DFT results

Co-Fe-Ta-Nb metallic glass (21 at.% Fe, 17 at.% Ta and 12 at.% Nb, balance Co) / DFT (r2SCAN) (remark: a learned potential made the glass) / mass density 10.5 g/cm^3